Task: estimate the ωB97X-D3(BJ) result for the gas-phase protolysis Ru(acac)2(CO)2 + HCOOH → Ru(HCOO)(acac)(CO)2 + Hacac (Hacac: acetylacetone (enol), acac: acetylacetonate).
Answer: length of the newly formed Ru–O bond in the first product 2.10 Å, MBO(Ru–O) for the new bond in the first product 0.95, net atomic charge of Ru in the first product by Hirshfeld partitioning 0.46 e, interatomic distance R(H-O) of the newly created bond in the second product 1.01 Å and H-O Mayer BO (bond formed, product 2) 0.86